## monoclinic HfO2 (P21/c), Mo migration by the interstitial mechanism, path: the lowest for long-range travel along one line, charge +2
HSE06 results
remark: not checked against measurements
diffusion barrier: 2.81 eV

## bixbyite In₂O₃, interstitial Cu diffusion, path: the lowest for long-range travel, charge +2
HSE06 results
remark: not checked against measurements
diffusion barrier: 0.27 eV

## 4H-SiC, interstitial N diffusion, path: the lowest for long-range travel within one plane, charge -1
PBEsol results
remark: not checked against measurements
diffusion barrier: 2.41 eV

## zinc-blende GaP (F4̄3m), interstitial C diffusion, path: the lowest for long-range travel, charge 0
r²SCAN results
remark: not checked against measurements
diffusion barrier: 0.83 eV
activation volume for migration (positive when the barrier increases with pressure): -0.5 Å3
dE_m/dε for in-plane biaxial strain, (001) plane (ε > 0 in tension, min. over orientations): -117 meV/%
biaxial strain sensitivity of the activation energy for migration, (001) plane, tension positive, signed maximum over orientations: 99 meV/%
lower limit over orientations of the slope of hopping barrier versus tensile strain, uniaxial loading along [110]: -82 meV/%
max. dE_m/dε over orientations (uniaxial stress ∥ [110], tensile ε > 0): 77 meV/%

## CaAl₂ (Fd3̄m), Caᵢ center
PBEsol results
remark: the same calculation in r2SCAN missed its lab check on diffusion in compounds; its lowest form is Ca on Al's site plus Al interstitial; a lower path may exist
diffusion barrier: 0.77 eV
Q (formation plus migration), stoichiometric crystal at 300 °C: 4.70 eV
migration barrier Em (reference: lowest metastable intermediate on the minimum-energy path): 0.05 eV

## single Cu adatom on C2/m CuAl(100) with mixed Al/Cu termination, ideal bulk cut, most stable termination, unit cell with β = 125°
RPBE results
remark: the same calculation in r2SCAN missed its lab check on pure metals' adatoms; a lower form of the defect may exist; this ideal face wouldn't be stable in equilibrium
diffusion barrier Em along [01̄0]: 0.18 eV
Ea of diffusion ∥ [01̄0], formation energy included, stoichiometric crystal at 300 °C: 0.86 eV

## CoSi₂ (Fm3̄m), Sn diffusion via vacancies, on the Si sublattice, in a pair with one Si vacancy
RPBE on r2SCAN geometries results
remark: not checked against measurements; a structure wasn't relaxed in its final electronic state; activation energies built on it missed their lab check
migration barrier in all three dimensions: 1.31 eV
maximum saddle-point energy of the dopant-moving jumps, with the lowest dopant–vacancy pair as zero: 1.31 eV

## ZrAl₃ (Pm3̄m), Vac_Al center
r²SCAN results
remark: this method missed its lab check on diffusion in compounds
diffusion barrier: 1.00 eV
Q (formation plus migration), stoichiometric crystal at 300 °C: 1.66 eV

## diffusion of the interstitial C in bulk L12 Al3Sc
r²SCAN results
remark: not checked against measurements
migration barrier Em: 1.98 eV

## Rh (Fm-3m), Si migration by the vacancy mechanism, on Rh's site, paired with a vacancy of Rh
optB86b-vdW on r2SCAN geometries results
remark: not checked against measurements
migration barrier in all three dimensions: 1.21 eV
maximum saddle-point energy of the dopant-moving jumps, with the lowest dopant–vacancy pair as zero: 0.40 eV
vacancy–solute binding energy, positive for attraction: 0.18 eV

## TiSi2 (Fddd), Nb migration by the interstitial mechanism, axes a < b < c
r²SCAN results
remark: not checked against measurements; a lower, disordered structure isn't counted
diffusion barrier along [101]: 1.63 eV
migration barrier in all three dimensions: 1.75 eV
solution energy at the highest saddle point, relative to bulk Nb: 4.18 eV
energy cost of the true interstitial over the most stable form, where it replaces a host atom on its site: 0.29 eV
activation energy for migration as a true interstitial, with no stop on a host atom's site: 1.47 eV

## diffusion of the O vacancy in bulk corundum Al2O3, defect charge state +2
HSE06 results
remark: not checked against measurements; no finite-size charge correction
migration barrier Em: 1.86 eV

## Ta₂N (P3̄1m), Si diffusion via vacancies, on the Ta sublattice, in a pair with one Ta vacancy
RPBE on r2SCAN geometries results
remark: not checked against measurements; activation energies built on it missed their lab check
migration barrier in all three dimensions: 3.38 eV
maximum saddle-point energy of the dopant-moving jumps, with the lowest dopant–vacancy pair as zero: 3.38 eV

## diamond cubic Si (Fd3̄m), interstitial In diffusion, path: the lowest for long-range travel, charge +1
HSE06 results
diffusion barrier: 1.18 eV

## Al adatom on Al/Lu-terminated C15 Al2Lu(110), lowest-energy termination, no surface reconstruction
r²SCAN results
remark: this method missed its lab check on pure metals' adatoms; uses lower magnetic states in which it wasn't relaxed; a lower electronic state may exist; this ideal face wouldn't be stable in equilibrium
diffusion barrier Em along [1̄10]: 1.76 eV

## CaAl₄ (I4/mmm), Caᵢ center
PBEsol results
remark: the same calculation in r2SCAN missed its lab check on diffusion in compounds; a lower path may exist
migration barrier in the basal plane: 1.16 eV
sum of defect formation energy and basal-plane migration barrier, stoichiometric crystal at 300 °C: 4.80 eV
migration energy Em (∥ c): 1.16 eV
Q∥c (formation plus migration), stoichiometric crystal at 300 °C: 4.80 eV